Simulation summary

Formula; Symmetry; System; Theory; Remark; Electron work function [eV]
Pd4AuSn; C2/m; (110) surface, 14.2 Å film; r2SCAN+D3(BJ)-ATM; -; 4.68
CrCo; Pmma; (001) facet, 12.9 Å thick layer; DFT-r2SCAN; -; 4.29
RuCo4Ni; Amm2; (110) surface, 5.3 Å film; DFT-PBEsol; -; 4.67
ScPd6Sn2; P-62m; (10-10) facet, 19.4 Å thick layer; DFT-r2SCAN; -; 4.68
MgYAl; -; (10-10) surface slab, ≈9 Å thick, Y → Lu substitution at the outermost Y sites; DFT-r2SCAN; -; 3.80
La2RuZn4; P4/nmm; (100) facet, 7.1 Å thick layer; DFT-r2SCAN; -; 3.69
ordered BaSn0.5Ge0.5; Amm2; (010) facet, 5.2 Å thick layer; DFT-r2SCAN; -; 1.84
NiPo; P63/mmc; (10-10) surface, 3.6 Å film; DFT-HSE06; -; 4.21
Ti5TaCo6; -; (010) surface slab, ~12 Å slab cut parallel to the {110} planes of the cubic parent structure; DFT-r2SCAN; doubtful; 4.18
PtCuZn3; C2/c; (001) surface, 8.7 Å film; DFT-HSE06; -; 4.70
Y6PtZn5; Cmmm; (010) facet, 14.9 Å thick layer; DFT-r2SCAN; -; 3.58
Au2SnSb; R-3m; (11-20) facet, 4.1 Å thick layer; DFT-PBEsol; -; 4.31
Pt3TeSe5; -; Bi_{Te} in a sheet, 1 out of 4; DFT-HSE06; doubtful; 5.85
Sc2InS; R3m; (11-20) facet, 5.3 Å thick layer; DFT-PBEsol; -; 3.35
FeRh2Sn; I4/mmm; (100) surface, 8.2 Å film; DFT-r2SCAN; -; 4.45
BaNiF6; -; (11-20) film, about 11 Å thick, with Br for the outermost F; HSE12; doubtful: this k-mesh is coarse for a metal; 6.22
PdAu2In; I-4m2; (100) facet, 6.2 Å thick layer; DFT-r2SCAN; -; 4.62
Co5Pt4Ni4; I4/m; (101) facet, 10.2 Å thick layer; DFT-PBEsol; -; 4.71
Ba2RhNi2; R-3m; (10-10) facet, 3.7 Å thick layer; optB86b-vdW; doubtful: a label or description may not fit the structure that was computed; 2.30
PtPd2Te3Se3; R3; sheet, 2 layers; DFT (LDA); doubtful; 4.53
Ca2LaY; P4mm; (110) facet, 10.5 Å thick layer; MS-PBEl; -; 2.66
Ir3Zn; Imm2; (100) surface, 5.4 Å film; DFT-r2SCAN; -; 4.92
TaRu5; P-62m; (10-10) facet, 16.4 Å thick layer; DFT-PBEsol; -; 4.62
Sb2Te3 (antimony telluride); -; Cl_{Te} (3-fold site) in a sheet, 1 out of 36; DFT-r2SCAN; doubtful; 4.27
Mg2SeI2; -; neutral V_{Mg} in a sheet, simulation box of 35 atoms; PBEsol+D3; -; 6.20
V2MoSe6; C2/m; 2D sheet, 2-layer; r2SCAN+D3(BJ); -; 5.32
RuNi4Al5; P4/mmm; (110) facet, 8.2 Å thick layer; DFT-HSE06; -; 4.84
CrP (chromium phosphide); I4_1md; (100) facet, 7.5 Å thick layer; DFT (LDA); doubtful; 4.62
Ti2Te2P; R-3m; 2D sheet, 3-layer; r2SCAN+D3(BJ); -; 5.03
Sr3Cu2Ga7; C2/m; (100) facet, 9.1 Å thick layer; optB88-vdW; -; 2.84
HfMoN; P4/nmm; (100) facet, 9.5 Å thick layer; optB88-vdW; -; 3.84
Ba2Rh; P-3m1; (11-20) facet, 8.8 Å thick layer; DFT-r2SCAN; -; 2.24